With DFT-LDA, we obtain for In₄PN₂Sb (Pm) (remark: doubtful: it includes the strain energy of another functional's geometry) an energy relative to the composition-weighted average of In₄N₃Sb and In₄P₃Sb in their Pmm2 forms of 29.44 meV/atom.